Simulation summary

## Nb segregated at the Σ3 (112)[1-10] symmetric tilt grain boundary in fcc Rh, A = 0.71 nm² per solute
DFT (r2SCAN) results
remark: this method missed its lab check
impurity segregation energy from substitutional solution in bulk rhodium, energetically most favourable site (negative if bound): 0.08 eV